potassium magnesium indium arsenide KMgInAs2 (C2/m) / r2SCAN+rVV10 / As 4s-band center vs. VBM (occupied states) -9.94 eV / As 4p orbital occupancy per atom 4.3 / As 4p-band center vs. VBM (occupied states) -1.72 eV
silver bismuth indium sulfide AgBi2InS5 (Cmc2_1) / r2SCAN meta-GGA / In 5s-band center vs. VBM (occupied states) -6.42 eV / In 5p orbital occupancy per atom 1.5 / S 3p orbital occupancy per atom 4.7 / S 3p-band center vs. VBM (occupied states) -2.77 eV
silver tin chloride Ag3SnCl7 (Cm) / r2SCAN+rVV10 / Cl 3p-band center vs. VBM (occupied states) -2.94 eV
La6HgGe2S14 (P3) / r2SCAN meta-GGA / Ge 4s-band center vs. VBM (occupied states) -10.01 eV / Ge 4p orbital occupancy per atom 2.2 / S 3p orbital occupancy per atom 4.7 / S 3p-band center vs. VBM (occupied states) -2.09 eV
K4EuGe2Se6 (C2) / r2SCAN+rVV10 / Ge 4s-band center vs. VBM (occupied states) -10.56 eV / Ge 4p orbital occupancy per atom 2.3 / Se 4p orbital occupancy per atom 4.8 / Se 4p-band center vs. VBM (occupied states) -3.37 eV
rubidium gadolinium telluride RbGdTe4 (P4/nbm) / r2SCAN+rVV10 / Te 5s-band center vs. VBM (occupied states) -11.34 eV / Te 5p orbital occupancy per atom 4.4 / Te 5p-band center vs. VBM (occupied states) -2.87 eV
cesium lanthanum iodide Cs3LaI6 (P4_2/m) / r2SCAN+rVV10 / I 5p-band center vs. VBM (occupied states) -0.89 eV
cesium thallium telluride CsTl3Te2 (Immm) / r2SCAN+rVV10 / Te 5s-band center vs. VBM (occupied states) -10.61 eV / Te 5p orbital occupancy per atom 4.5 / Te 5p-band center vs. VBM (occupied states) -1.87 eV
Rb3NbPoSe3 (R3m) / r2SCAN+rVV10 / Se 4p-band center vs. VBM (occupied states) -1.42 eV
gallium chromium sulfide GaCr5S8 (Cm) / r2SCAN meta-GGA / S 3p-band center vs. VBM (occupied states) -3.09 eV
Rb3TlSb2 (Ibam) / r2SCAN+rVV10 / Sb 5s-band center vs. VBM (occupied states) -7.92 eV / Sb 5p orbital occupancy per atom 4.1 / Sb 5p-band center vs. VBM (occupied states) -0.87 eV
In2AsP (I-42d) / r2SCAN+rVV10 / As 4p-band center vs. VBM (occupied states) -2.43 eV / P 3p orbital occupancy per atom 3.8 / P 3p-band center vs. VBM (occupied states) -2.73 eV
francium potassium gallium chloride Fr2KGaCl6 (Fm-3m) / r2SCAN+rVV10 / Cl 3p-band center vs. VBM (occupied states) -1.09 eV
lanthanum titanium selenide La3TiSe6 (Cmc2_1) / r2SCAN+rVV10 / Se 4p-band center vs. VBM (occupied states) -3.09 eV
gallium molybdenum selenide GaMo4Se8 (R3m) / r2SCAN meta-GGA / Se 4p-band center vs. VBM (occupied states) -3.32 eV
rubidium gold thorium telluride RbAuThTe3 (Cmcm) / r2SCAN+rVV10 / Th 5f-band center vs. VBM (occupied states) -1.28 eV / Te 5s orbital occupancy per atom 1.7 / Te 5s-band center vs. VBM (occupied states) -10.76 eV / Te 5p orbital occupancy per atom 4.6 / Te 5p-band center vs. VBM (occupied states) -2.23 eV